DFT results

- Pnma Sb2S3(100) on F-43m GaAs(110): r2SCAN+rVV10 with HSE06 band edges valence offset (film less substrate) -1.39 eV, conduction offset (film less substrate) -0.909 eV
- Pm$\bar{3}$m SrTiO$_{3}$(110) covered by R3c BiFeO$_{3}$(11$\bar{2}$0): r2SCAN+rVV10 with HSE06 band edges valence offset (film less substrate) 0.436 eV, conduction offset (film less substrate) 0.481 eV; vs expt.: the interface of SrTiO3 with BiFeO3: valence band offset = 1 eV (BiFeO3's edge is the higher)
- P6$_{3}$mc ZnO(11$\bar{2}$0) covered by Pa$\bar{3}$ FeS$_{2}$(100): r2SCAN+rVV10 with HSE06 band edges valence offset (film less substrate) 0.852 eV, conduction offset (film less substrate) 0.570 eV
- I4$_{1}$/a BaWO$_{4}$(001) covered by Pbca PdS$_{2}$(001): r2SCAN+rVV10 with HSE06 band edges valence offset (film less substrate) 2.78 eV, conduction offset (film less substrate) -2.53 eV
- P3$_{2}$21 SiO$_{2}$(10$\bar{1}$1) covered by R$\bar{3}$c GaF$_{3}$(10$\bar{1}$4), coincidence cell 3: r2SCAN+rVV10 with HSE06 band edges valence offset (film less substrate) -2.45 eV, conduction offset (film less substrate) -2.55 eV
- Cmcm Sr$_{2}$Ta$_{2}$O$_{7}$(010) covered by I4$_{1}$/amd BaCu$_{2}$O$_{2}$(001): r2SCAN+rVV10 with HSE06 band edges valence offset (film less substrate) 3.03 eV, conduction offset (film less substrate) 1.26 eV
- F$\bar{4}$3m BN(110) covered by Pnma GeSe(001): r2SCAN+rVV10 with HSE06 band edges valence offset (film less substrate) 2.44 eV, conduction offset (film less substrate) -2.02 eV
- Pmc2$_{1}$ ScAlN$_{2}$(010) [wurtzite (10-10)] covered by P4$_{2}$/nmc ZrO$_{2}$(001): r2SCAN+rVV10 with HSE06 band edges valence offset (film less substrate) -2.46 eV, conduction offset (film less substrate) -0.975 eV
- Fm$\bar{3}$m CaSe(100) covered by C2/c Bi$_{2}$Se$_{3}$O$_{10}$(11$\bar{1}$): r2SCAN+rVV10 with HSE06 band edges valence offset (film less substrate) -2.41 eV, conduction offset (film less substrate) -0.568 eV
- Fm-3m RbCl(110) on P4/nmm Ba2OTe(001), fit 2: r2SCAN+rVV10 with HSE06 band edges valence offset (film less substrate) -2.92 eV, conduction offset (film less substrate) 0.959 eV
- P4/mbm KAlF4(102) on P42/mnm SnO2(101), fit 2: r2SCAN+rVV10 with HSE06 band edges valence offset (film less substrate) -2.34 eV, conduction offset (film less substrate) 4.51 eV
- Fm$\bar{3}$m KBr(100) covered by Fm$\bar{3}$m PbTe(100), coincidence cell 2: r2SCAN+rVV10 with HSE06 band edges valence offset (film less substrate) 2.19 eV, conduction offset (film less substrate) -2.94 eV
- Fd$\bar{3}$m La$_{2}$Zr$_{2}$O$_{7}$(110) covered by I$\bar{4}$2d CuGaS$_{2}$(110): r2SCAN+rVV10 with HSE06 band edges valence offset (film less substrate) 2.16 eV, conduction offset (film less substrate) -1.21 eV
- Fm$\bar{3}$m RbBr(100) covered by I4$_{1}$/a ZrGeO$_{4}$(001): r2SCAN+rVV10 with HSE06 band edges valence offset (film less substrate) -1.16 eV, conduction offset (film less substrate) -0.700 eV
- P$\bar{6}$m2 InSe(0001) covered by P2/c GdTaO$_{4}$(010): r2SCAN+rVV10 with HSE06 band edges (remark: 4f levels left out) valence offset (film less substrate) -2.61 eV, conduction offset (film less substrate) 1.89 eV
- Fd$\bar{3}$m Ge(111) covered by R$\bar{3}$m CdCl$_{2}$(0001): r2SCAN+rVV10 with HSE06 band edges valence offset (film less substrate) -4.00 eV, conduction offset (film less substrate) 0.190 eV
- P$\bar{4}$m2 AlGaAs$_{2}$(112) [zincblende (110)] covered by R32 Ga$_{7}$Te$_{10}$(01$\bar{1}$2): r2SCAN+rVV10 with HSE06 band edges valence offset (film less substrate) 0.313 eV, conduction offset (film less substrate) 0.0507 eV
- Pm$\bar{3}$m CsPbF$_{3}$(110) covered by P3$_{2}$21 SiO$_{2}$(01$\bar{1}$1): r2SCAN+rVV10 with HSE06 band edges valence offset (film less substrate) -3.87 eV, conduction offset (film less substrate) 1.23 eV
- P4/nmm LaOF(101) covered by I4$_{1}$/amd Mg$_{2}$NF(101), coincidence cell 4: r2SCAN+rVV10 with HSE06 band edges valence offset (film less substrate) 2.43 eV, conduction offset (film less substrate) -0.295 eV
- P4$_{2}$/nmc HfO$_{2}$(001) covered by P$\bar{4}$m2 Si$_{3}$Ge(110) [diamond structure (100)]: r2SCAN+rVV10 with HSE06 band edges valence offset (film less substrate) 4.22 eV, conduction offset (film less substrate) -1.26 eV
- F$\bar{4}$3m InAs(110) covered by F$\bar{4}$3m ScPtSb(110), coincidence cell 2: r2SCAN+rVV10 with HSE06 band edges valence offset (film less substrate) 1.17 eV, conduction offset (film less substrate) 1.65 eV
- Pna2$_{1}$ LiB$_{3}$O$_{5}$(100) covered by Fd$\bar{3}$m Si(110): r2SCAN+rVV10 with HSE06 band edges valence offset (film less substrate) 5.20 eV, conduction offset (film less substrate) -2.10 eV
- R-3m YOF(0001) on Cccm SrGa2Te4(010): r2SCAN+rVV10 with HSE06 band edges valence offset (film less substrate) -3.78 eV, conduction offset (film less substrate) 2.03 eV
- P2$_{1}$/c TaON(100) covered by Fm$\bar{3}$m RbBr(110): r2SCAN+rVV10 with HSE06 band edges valence offset (film less substrate) -0.124 eV, conduction offset (film less substrate) 2.16 eV